Simulation summary

With r2SCAN+rVV10, we obtain for CH4 adsorbed on chlorinated α-Al2O3(0001) bearing 5.1 terminal Cl and 5.1 bridging OH per nm² (molecularly adsorbed at 0.73 per nm²) a shortest non-bonded adsorbate H to surface Cl distance of 3.19 Å and a maximum change in C–H bond length upon adsorption of 0.001 Å.
Calculations on an ordered monolayer of the phosphonic acid C6H6F9O3P (R-PO(OH)2 → RPO3H* + H*, R = 1H,1H,2H,2H-perfluorohexyl, H* on a surface anion) on uncovered (10-10) surface of hexagonal wurtzite-type ZnO with r2SCAN+rVV10 on rev-vdW-DF2 geometries (remark: this kind of calculation missed its lab check) yield a surface coverage that minimizes the energy per molecule (out of 1.99, 2.39 and 2.98) of 1.99 molecules/nm².
Calculations on substitutional F on the O site in sinoite (disilicon dinitride oxide) (total spin moment of 0 μB in the +1 charge state and 1 μB in the 0 charge state) with HISS + one-dimensional multiphonon theory with HSE06 coupling (remark: one charge is never the lowest (negative U); one vibration describes it poorly; from an extrapolated curve; other routes probably dominate; such values missed their lab check badly, and real capture can be far faster) yield a direct multiphonon electron capture cross-section at 300 K, charge state +1 of 1.7e-14 cm².
Calculations on an O atom (bonded to 1 In, 1 Ga and 2 Zn; 2.56 Å from the defect) at an O vacancy holding one H (charge -1; as H on metal; the missing O was bonded to 2 In and 2 Zn; nearest metals In at 1.6 Å, In at 2.0 Å, Zn at 2.1 Å, Zn at 3.2 Å and Zn at 3.5 Å) in a-In–Ga–Zn–O with cation ratio In:Ga:Zn = 5:1:3 with r2SCAN meta-GGA (remark: not checked against measurements; a learned potential made the glass; metals trap two of the electrons, and in HSE06 such forms are almost never as stable as charge +1; without the cell's charged background, about 0.2 eV higher per unit of positive charge; with the core hole its sign may differ) yield an initial-state O 1s core-level binding energy shift relative to the O average in the defect-free film of 0.22 eV and an initial-state O 1s core-level shift (CLS) from the same atom's binding energy in the pristine structure of 0.03 eV.
Calculations on an unsupported 0.62-nm-thick nanosheet with (110) faces, made of cobalt monosilicide (P213) (N = 12 layers, Si-terminated both sides, cleaved 0.58 Å above the next mixed Co/Si layer, N coverage 3.7 atoms/nm² (ordered, top face only), T = 300 K, current ∥ [001]) with PBEsol on rescaled r2SCAN geometries (remark: not checked against measurements; functionals differ widely on its moments) yield a ballistic electrical conductance per unit width with a rigid -0.2 eV shift of the Fermi level of 1.89 G₀/nm, a ballistic electrical conductance per unit width with a rigid -0.1 eV shift of the Fermi level of 2.18 G₀/nm, a ballistic electrical conductance per unit width with a rigid +0.1 eV shift of the Fermi level of 2.39 G₀/nm and a ballistic electrical conductance per unit width with a rigid +0.2 eV shift of the Fermi level of 2.08 G₀/nm.
With r2SCAN meta-GGA, we obtain for C diffusion along the Σ13 (31-40)[0001] symmetric tilt grain boundary in hcp Ru (remark: this method missed its lab check) an energy difference between substitutional C and the most stable state of C there of 0.94 eV and an excess energy of C on an interstitial site over the most favorable C configuration there of 0.00 eV.
Calculations on an O atom (bonded to H and C, and to 2 Ta of the surface) of intact adsorbed EtOH on bare Ta(110) slab (θ = 0.81 nm⁻²) with r2SCAN ΔSCF on r2SCAN+rVV10 geometries (remark: not checked against measurements; at best metastable, as a reacted form is lower) yield a core-level O 1s binding-energy shift (relative to O bonded to H and C in gaseous EtOH, after adding the adsorbate-free surface's work function) of -0.13 eV, an initial-state part of the O 1s shift (relative to O bonded to H and C in gaseous EtOH, after adding the adsorbate-free surface's work function) of 3.70 eV and a final-state (screening) part of the O 1s shift (relative to O bonded to H and C in gaseous EtOH, after adding the adsorbate-free surface's work function) of -3.83 eV.
Calculations on a Ga atom (bonded to 4 O; 3.78 Å from the defect) at an O vacancy holding one H (charge +1; as H on metal; the missing O was bonded to 3 Ga; nearest metals Ga at 1.7 Å, Ga at 1.8 Å, Ga at 2.6 Å, Ga at 3.3 Å and Ga at 3.4 Å) in amorphous gallium zinc oxide with an atomic Ga:Zn ratio of 5:1 with r2SCAN meta-GGA (remark: not checked against measurements; a learned potential made the glass; includes a lasting rearrangement of the glass; without the cell's charged background, about 0.2 eV higher per unit of positive charge; with the core hole its sign may differ) yield an initial-state Ga 1s core-level binding energy shift relative to the Ga average in the defect-free film of 0.58 eV and an initial-state Ga 1s core-level shift (CLS) from the same atom's binding energy in the pristine structure of 0.18 eV.